First-principles data

At the DFT-HSE06 level, substitutional C on the P site (CP) in Al4PAsSb2 in Amm2 (1 in 4) (remark: doubtful: it includes the strain energy of another functional's geometry) shows a substitution energy E_sub of 2.97 eV.
According to DFT-r2SCAN, Ta2TiNb3Pt2 in C2 has a mean interatomic distance between tantalum and its 14 nearest neighbouring atoms of 2.988 angstrom and a mean interatomic distance between titanium and its 14 nearest neighbouring atoms of 2.988 angstrom.
According to DFT-PBEsol, Sr3ScCrO6 in R-3c (remark: not the ground state) has an incompressibility of 123 GPa.
According to rMS-RPBEl, Zr3Sc3Sn2 in Fmmm has a heat of formation of -0.41 eV atom⁻¹.
According to DFT-PBEsol, a (10-11) film of AlP3 (about 10 Å thick, with In for the outermost Al) has an electron affinity of 3.94 eV.
At the DFT-r2SCAN level, neutral antisite Fe on the Rh sublattice (FeRh) in Fe7Rh in Im-3m (32-atom cell) shows an average outward movement of the atoms coordinating the defect site of -0.032 angstrom and a maximum change in position of a host atom of 0.032 angstrom.
At the DFT-HSE06 level, CdMnBr4 in R-3m shows a calculated largest gap near E_F of 3.888 eV, a calculated E_LUMO − E_HOMO of 3.888 eV and a maximum site-projected spin moment of 4.575 μB.
At the SOGGA level, Fe substituting for Ir in Ti3IrO in I4/mcm (1 in 8) shows a density of electronic states g(E) within roughly 0.4 eV on either side of the Fermi level of 0.765 states/eV per atom.
At the DFT-PBEsol level, Hf2Mo2C3 in C2/m shows a θ_D from the mean sound velocity of 499.7 K.
According to PET-OMat-S (machine-learned potential), neutral antisite Ga on the Zn sublattice (GaZn) (next to 4 Mg and 8 Pd) in MgPd4Zn2Ga in P4/mmm (32-atom cell, from the pure elements) has a defect formation enthalpy ΔH_f of -0.04 eV.
At the TASK level, a neutral I vacancy defect (VI) (site 2 of 2) in InGeI3 in Cmcm (30-atom cell) shows a maximum site-projected spin moment of 0.101 μB.
According to DFT-r2SCAN, a (100)-oriented film of ZrCoPt2 (about 8 Å thick ({110} on the underlying tetragonal axes), with Ir for the outermost Co) has a net magnetic moment μ of 0.27 μ_B/atom.
At the DFT-PBEsol level, substitutional Sb on the Ge site (SbGe) in Mo4GaGeC2 in P-6m2 (1 in 4) shows a substitution energy E_sub of 0.87 eV.
At the r2SCAN+rVV10 level, a neutral N vacancy defect (VN) (3-fold site) in BSiPN4 in R3 (56-atom cell) shows a cell spin magnetic moment of 1 μB and a maximum site-projected spin moment of 0.110 μB.
According to DFT-PBEsol, Ca substituting for Mg (site 2 of 2) in MgS in Pmmn (1 in 24) has a substitution energy E_sub of -0.85 eV.
At the mBEEF level, the (100) surface of BaYNO in Pca21 (3.6 Å film) shows an ionization potential of 2.67 eV.
According to DFT-HSE06, the (11-20) surface of HfZrCN in P3m1 (8.0 Å film) (remark: doubtful: it includes the strain energy of another functional's geometry) has a surface energy γ of 2.99 J m⁻².
According to DFT-HSE06, the (100) face of AgGa2AsSe2 in I-4m2 (8.0 Å film) has a calculated minimum direct band gap of 0.410 eV.
At the HSEsol level, a (110)-oriented film of AuCu2Zn (about 9 Å thick ({101} on the underlying tetragonal axes), with Cd for the outermost Au) shows a density of electronic states g(E) within roughly 0.2 eV on either side of the Fermi level of 0.236 states/eV per atom.
At the DFT-PBEsol level, the (10-10) face of Y3Pt2AuZn3 in P-62m (18.9 Å film) shows a surface energy γ of 1.63 J m⁻².
At the DFT-HSE06 level, Ge substituting for In (site 2 of 2) in In2GaAl3P6 in Pm (1 in 4) shows a calculated largest gap near E_F of 1.168 eV and a calculated E_LUMO − E_HOMO of 0.000 eV.
At the DFT-r2SCAN level, substitutional In on the Ag site (InAg) in Zr2Ag in I4/mmm (20% In) (remark: doubtful: it relaxed to a cell whose proportions differ from the given one's by over 8%) shows a density of electronic states g(E) within roughly 0.4 eV on either side of the Fermi level of 0.799 states/eV per atom.
According to DFT-r2SCAN, the (100) surface of InAl8 in I4/mmm (4.4 Å film) (remark: doubtful: it includes the strain energy of another functional's geometry) has a surface energy γ of 1.02 J m⁻².
At the DFT-r2SCAN level, the (010) surface of Sc2Ni2Zn in Immm (5.1 Å film) shows a density of electronic states g(E) within roughly 0.2 eV on either side of the Fermi level of 0.965 states/eV per atom.